Calculations on a neutral Au-on-Ga antisite (Au_Ga) in AlGaAu in I-4m2 (under +4.5% of biaxial strain in the (001) plane, 24-atom cell) with rev-vdW-DF2 yield a density of states within about 0.4 eV of the Fermi energy of 0.323 states/eV per atom. With revTPSS, we obtain for AlMo2C MAX phase a density of states within about 0.4 eV of the Fermi energy of 0.576 states/eV per atom. Calculations on a Ti atom occupying a Ta lattice site (Ti_Ta) (site 1 of 2) in NbTa2P3 in C2 (1 in 10) with PBEsol yield a density of states within about 0.4 eV of the Fermi energy of 0.289 states/eV per atom. Calculations on WTiMoS6 in P3m1 with r2SCAN+D3(BJ) yield a density of states within about 0.4 eV of the Fermi energy of 0.179 states/eV per atom. With r2SCAN, we obtain for a Ta atom occupying a Hf lattice site (Ta_Hf) (site 2 of 2) in WHf3Si8 in Amm2 (1 in 12) (remark: doubtful: the cells may differ in a second way, such as a distortion that only some of them made, so their differences needn't come from the stated change) a density of states within about 0.4 eV of the Fermi energy of 0.344 states/eV per atom. Calculations on a neutral Cu interstitial (Cu_i) in MoTaS4 in P-6m2 (24-atom cell) with LAK yield a density of states within about 0.4 eV of the Fermi energy of 0.268 states/eV per atom. Calculations on a Sn atom occupying a Ti lattice site (Sn_Ti) (next to 2 C and 4 N) in Ti2CN in P4/mmm (1 in 16) with PBEsol yield a density of states within about 0.4 eV of the Fermi energy of 0.292 states/eV per atom. Calculations on AlZn in R-3m with LDA (remark: doubtful: the k-mesh, or the interpolation on it, may be too coarse) yield a density of states within about 0.4 eV of the Fermi energy of 0.303 states/eV per atom. Calculations on S substituting for C in NbC in I4/mmm (under +1.6% of biaxial strain in the (001) plane, 6.25% S) with PBE yield a density of states within about 0.4 eV of the Fermi energy of 0.339 states/eV per atom. Calculations on TaNb3 in Fm-3m with PBE yield a density of states within about 0.4 eV of the Fermi energy of 1.385 states/eV per atom, a Γ-point frequency of the computational cell's topmost phonon branch of 202.9 cm⁻¹ and a ΔE_mix vs. Im-3m Nb and Im-3m Ta of -1.815 meV/atom. Calculations on a N atom occupying an O lattice site (N_O) (1-fold site) in vanadyl molybdate in P4/n (10% N) with r2SCAN yield a density of states within about 0.4 eV of the Fermi energy of 0.044 states/eV per atom, a DOS spin polarization near E_F of 48.44 %, a total magnetic moment per cell of 1 μ_B and a max. atomic spin moment m_s of 0.887 μ_B. With PBEsol, we obtain for a Sb atom occupying a Ge lattice site (Sb_Ge) in GeSi7 in R3 (1 in 4) a density of states within about 0.4 eV of the Fermi energy of 0.188 states/eV per atom.